Calculated properties

Within PBE0@PBE, Si<sub>2</sub>COS (No. 9) is found to have a theoretical E<sub>g</sub>^dir of 4.573 eV.
AuCuV<sub>2</sub>Se<sub>4</sub> (No. 187) was studied in GGA-PBE, where its lattice constant a equals 3.361 Å, its unit cell dimension c equals 15.85 Å, its D<sub>calc</sub> equals 7.262 g/cm³, its mean nearest-neighbour distance equals 2.421 Å, its shortest V nearest-neighbour distance equals 2.479 Å and its longest V bond length in the first coordination shell equals 2.492 Å.
bismuth-IV (ε<sub>biax</sub> = -0.5% in the (100) plane) was studied in GGA-PBEsol (remark: doubtful), where its energy relative to the unstrained structure equals 0.371 meV per atom.
TaSi<sub>4</sub>C<sub>5</sub> (No. 156) was studied in GGA-PBEsol, where its V/N equals 11.1 Å^3/atom.
K2HgF2Cl2 (I4/mmm) was studied in GGA-PBEsol, where its hole eff. mass (directional harmonic avg.) equals 0.536 mₑ.
Within PBEsol+D3(BJ), Ga<sub>3</sub>Al<sub>2</sub>B<sub>3</sub>N<sub>8</sub> (No. 25) (remark: doubtful: it includes the strain energy of another functional's geometry) is found to have an enthalpy of formation of -0.45 eV atom⁻¹.
Within PET-OMat-S+D3(BJ) (machine-learned potential), B3 aluminum phosphide is found to have a Hill shear modulus of 47.66 GPa, a modulus of elasticity (Hill average) of 121.1 GPa, a second-order elastic constant C<sub>11</sub> of 130.4 GPa, a second-order elastic constant C<sub>12</sub> of 66.63 GPa, a second-order elastic constant C<sub>44</sub> of 62.42 GPa and a Poisson's ratio (Voigt–Reuss–Hill average) of 0.270.
Within GGA-PBEsol, NaGa<sub>4</sub> (No. 139) (ε<sub>biax</sub> = -3.6% in the (001) plane) (remark: doubtful) is found to have a unit cell dimension c of 11.44 Å, a mean nearest-neighbour distance of 2.658 Å and a longest Na bond length in the first coordination shell of 3.503 Å. As measured, unstrained NaGa4 (Al4Ba type, I4/mmm) has a = 4.223, c = 11.19 Å.